DFT results

MoGe₃P₅ (space group P-1) by r2SCAN+rVV10 -> formation enthalpy -0.12 eV/atom
Ba₃SrHf₂Re₂O₁₂ (space group Pn-3m) by r²SCAN -> volume 13.7 Å³ per atom
BaFe2S4 (space group Fddd) by r²SCAN -> bulk elastic modulus 38 GPa
Y₂Cu₂S₃ (space group R-3m) by r²SCAN -> D_calc 5.28 g cm⁻³, decomposition energy ΔE_d (compound minus competing phases) 367 meV/atom, atomization energy per atom 4.91 eV/atom, N(E_F) 0.27 per eV per atom
Co3MnF12 (space group P-1) by a test of r2SCAN+U's magnetic order (no splitting calculated) -> HSE06 mean altermagnetic band splitting 0.000 eV
Fe₂AlVO₆ (space group R3) by HSE -> net magnetization 0.80 μB per atom
BaMn2N2 (space group I4/mmm), (001) surface by r²SCAN (remark: may be polar) -> surface energy 1.34 J/m2
MnFe6Si (space group Cmmm) by r2SCAN+DMFT at 600 K with a fixed double counting, paramagnetic -> DMFT spectral gap in the paramagnetic state 0.0 eV, largest equal-time local moment ⟨m_z²⟩^(1/2) from dynamical mean-field theory (DMFT) 2.43 Bohr magnetons, maximum single-axis long-lived local moment of the paramagnetic phase from DMFT 1.46 Bohr magnetons
Ti₂RhCu₂Ge₂Si₂ (space group Pnma) by r²SCAN -> net magnetization 0.00 μB per atom
Tm₂YbS₄ (space group Pnma) by r²SCAN -> D_calc 6.76 g cm⁻³, decomposition energy ΔE_d (compound minus competing phases) -9 meV/atom, N(E_F) 0.32 per eV per atom
CaIn₂ (space group P6₃/mmc) by r²SCAN -> net magnetization 0.00 μB per atom
SrMn(CO3)2 (space group P-31c) by r2SCAN+U -> maximum magnetic moment on an individual atom 4.29 Bohr magnetons, volume magnetization μ_0M 0.00 T, E(lowest non-FM order) − E(FM) -4 meV per magnetic atom
InSn₂Sb(11-20) slab (space group R3m) by r2SCAN+rVV10 -> surface energy 0.68 J/m2
Ag₂InGe (space group Pmma) by r²SCAN -> formation enthalpy 0.06 eV/atom
Ca3Ru (space group R-3m) by r²SCAN (remark: the magnetic order is undecided) -> net magnetization 0.01 μB per atom
ZrPdB (space group Cmmm) by r²SCAN -> net magnetization 0.00 μB per atom
Ca2Mn2C3 (space group C2/m) by r²SCAN -> bulk elastic modulus 100 GPa
SrZnGa2S5 (space group P212121) by r²SCAN -> formation enthalpy -1.23 eV/atom
TiCo2Zn (space group Fm-3m) by r²SCAN -> bulk elastic modulus 147 GPa
ZrNbFe4 (space group F-43m) by r²SCAN -> formation enthalpy -0.09 eV/atom
YReNSeF₂ (space group P-1) by r2SCAN+rVV10 -> volume 16.0 Å³ per atom
NiCoTe₃ (space group Cmc2₁) by r2SCAN+rVV10 -> formation enthalpy -0.19 eV/atom
Y₂PdGe₃ (space group P6/mmm) by PBEsol+DMFT at 600 K with a fixed double counting, paramagnetic -> DMFT spectral gap in the paramagnetic state 0.0 eV, DMFT mass renormalization 1.00, coefficient of the T-linear electronic heat capacity per formula unit in DMFT 5.5 mJ/(mol K²), largest equal-time local moment ⟨m_z²⟩^(1/2) from dynamical mean-field theory (DMFT) 0.73 Bohr magnetons, maximum single-axis long-lived local moment of the paramagnetic phase from DMFT 0.02 Bohr magnetons; vs measured: Y2PdGe3 (AlB2-derived hexagonal, P6/mmm): band gap = 0 eV (a metal, no gap)
SrRhAl (space group Cmcm) by r²SCAN -> volume 21.9 Å³ per atom